BEEF-vdW run on AgCu6In (P-6m2) finished: density of states within about 0.4 eV of the Fermi level = 0.259 states/eV per atom
MS0 run on tetragonal Pt3Au (No. 123) finished: density of states within about 0.4 eV of the Fermi level = 1.153 states/eV per atom